DFT results

Ba$_5$Nb$_{1.5}$Ta$_{2.5}$O$_{15}$ (P$\bar{3}$m1), configurationally random alloy by r2SCAN → ⟨d$_{NN}$(Nb–O)⟩ 1.96 Å, ⟨d$_{NN}$(Ta–O)⟩ 1.96 Å
Sr$_{0.375}$Ca$_{0.625}$SnO$_3$ (Pnma), configurationally random alloy by r2SCAN → ⟨d$_{NN}$(Ca–O)⟩ 2.56 Å, ⟨d$_{NN}$(Sr–O)⟩ 2.63 Å
LuCr$_{0.5}$Ni$_{0.5}$O$_3$ (Pnma), configurationally random alloy by r2SCAN+U → ⟨d$_{NN}$(Ni–O)⟩ 1.99 Å, ⟨d$_{NN}$(Cr–O)⟩ 1.96 Å
Ni$_{0.5}$Co$_{1.5}$MnGa (Fm$\bar{3}$m), configurationally random alloy by r2SCAN → ⟨d$_{NN}$(Co–Mn)⟩ 2.46 Å, ⟨d$_{NN}$(Co–Ga)⟩ 2.47 Å, ⟨d$_{NN}$(Ni–Mn)⟩ 2.49 Å, ⟨d$_{NN}$(Ni–Ga)⟩ 2.48 Å
Fe$_{0.75}$Co$_{0.25}$B (Pnma), configurationally random alloy by r2SCAN → ⟨d$_{NN}$(Co–B)⟩ 2.13 Å, ⟨d$_{NN}$(Fe–B)⟩ 2.15 Å
Zn$_{0.5}$Cd$_{0.5}$Se (P6$_3$mc), configurationally random alloy by r2SCAN+rVV10 → ⟨d$_{NN}$(Cd–Se)⟩ 2.63 Å, ⟨d$_{NN}$(Zn–Se)⟩ 2.46 Å
AgInTe1.8S0.2 (I-42d), random alloy by r2SCAN+rVV10 → ⟨d$_{NN}$(Ag–Te)⟩ 2.78 Å, ⟨d$_{NN}$(Ag–S)⟩ 2.54 Å, ⟨d$_{NN}$(In–Te)⟩ 2.80 Å, ⟨d$_{NN}$(In–S)⟩ 2.53 Å
Zn$_{0.375}$Ni$_{0.625}$WO$_4$ (P2/c), configurationally random alloy by r2SCAN+U → ⟨d$_{NN}$(Ni–O)⟩ 2.07 Å, ⟨d$_{NN}$(Zn–O)⟩ 2.09 Å
Al$_4$C$_{2.875}$Si$_{0.125}$ (R$\bar{3}$m), configurationally random alloy by r2SCAN → ⟨d$_{NN}$(Al–C)⟩ 2.07 Å, ⟨d$_{NN}$(Al–Si)⟩ 2.27 Å
Zr$_{0.05}$Mo$_{0.95}$S$_2$ (R3m), configurationally random alloy by r2SCAN+rVV10 → ⟨d$_{NN}$(Mo–S)⟩ 2.40 Å, ⟨d$_{NN}$(Zr–S)⟩ 2.52 Å
CoPdMnAl (Fm-3m), random alloy by r2SCAN → ⟨d$_{NN}$(Co–Mn)⟩ 2.53 Å, ⟨d$_{NN}$(Co–Al)⟩ 2.54 Å, ⟨d$_{NN}$(Pd–Mn)⟩ 2.62 Å, ⟨d$_{NN}$(Pd–Al)⟩ 2.61 Å
CaFe$_3$CuAl$_8$ (I4/mmm), configurationally random alloy by r2SCAN → average NN distance d(Fe–Fe) 2.50 Å, ⟨d$_{NN}$(Fe–Cu)⟩ 2.56 Å, ⟨d$_{NN}$(Fe–Al)⟩ 2.59 Å, average NN distance d(Cu–Cu) 2.52 Å, ⟨d$_{NN}$(Cu–Al)⟩ 2.62 Å